Simulation summary

Ag<sub>2</sub>BaGeS<sub>4</sub> (001) [I-42m]/GeTe (100) [Fm-3m] heterojunction / r2SCAN+rVV10 with HSE06 band edges / valence band offset (Ag<sub>2</sub>BaGeS<sub>4</sub> relative to GeTe) -0.88 eV / conduction band offset (Ag<sub>2</sub>BaGeS<sub>4</sub> relative to GeTe) 0.46 eV
TiN(001) on LiCl(110) (rock salt structure) / r2SCAN+rVV10 (remark: this method failed a lab check: a work of adhesion's change between two substrates) / work of separation 0.58 J/m^2 / adhesion energy W<sub>ad</sub> (capped at twice the metal's surface energy) 0.58 J/m^2 / angle of contact 132 deg